[OFR2] orthorhombic Sc4As3S (Cmmm, #65), neutral S-on-As antisite (SAs) (site 1 of 2), supercell of 32 atoms: density of states within about 0.4 eV of the Fermi level = 0.305 states/eV per atom
[GGA-PBEsol] rhombohedral calcium zirconate (0001) (R-3, #148), 10.1-Å-thick slab: ionization potential = 4.34 eV
[r²SCAN] hexagonal Hf3Cu2Zn3 (P-62m, #189), neutral Cu-site vacancy (VCu), 24-atom supercell, referenced to the pure elements: defect formation energy = 0.98 eV
[PBEsol+D3] CsAlTe2 (C2), I substituting for Te (4-fold site), 1 in 16 (remark: doubtful: it includes the strain energy of another functional's geometry): substitution energy = 0.18 eV
[GGA-PBEsol] rhombohedral FeCo2Ni2 (R-3m, #166): lattice constant a = 2.457 Å, lattice constant c = 30.23 Å, density = 9.178 g/cm³, mean distance to the nearest neighbour = 2.439 Å, shortest distance between two atoms = 2.413 Å
[PBEsol+DMFT] manganese disilicide, thin (001)-oriented layer, approximately 15 Å thick, with Ge on the outermost Si sites: computed band gap = 0.00 eV
[GGA-PBEsol] orthorhombic Zr2MoGe6 (C222, #21), neutral Mo-on-Zr antisite (MoZr), supercell of 36 atoms: density of states within about 0.4 eV of the Fermi level = 0.350 states/eV per atom
[rev-vdW-DF2] monoclinic Sn2Ge3SeTe4 (Cm, #8), neutral Ge-on-Te antisite (GeTe) (site 4 of 4), 30-atom supercell, referenced to the pure elements (remark: doubtful: it includes the strain energy of another functional's geometry): defect formation energy = 1.33 eV
[GGA-PBEsol] Y2GeSb (Cmcm): volume = 25.4 Å³ per atom
[r²SCAN+D3(BJ)] YPd6Cu6 (C2/m), neutral Pd-on-Cu antisite (site 2 of 2), 26-atom cell, from the pure elements: defect formation energy = 0.15 eV
[r²SCAN] trigonal Ti2W7 (P-3m1, #164), Ta dopant on a W site (TaW) (next to 4 Ti and 10 W), 1/28 substitution: lattice constant a = 4.488 Å, lattice constant c = 8.188 Å, mean distance from the doped site to its 14 nearest neighbours = 2.939 Å, change in volume per atom = 0.419 %
[r²SCAN] RbVSe2 (Fddd): density of states within about 0.4 eV of the Fermi level = 0.409 states/eV per atom, spin polarisation near the Fermi level = 87.26 %, largest spin moment on one atom = 1.898 μB